Simulation summary

tetragonal PbZrO3 (lead zirconium oxide) in P4mm, tetragonal was studied in r2SCAN, where its computed Eg (direct) equals 3.042 eV. Within r2SCAN+SOC, B2 AlIr in Pm-3m (on the lattice of AlCu) (remark: doubtful) is found to have a density of states N(E) averaged over approximately EF ± 0.2 eV of 0.201 states/eV per atom.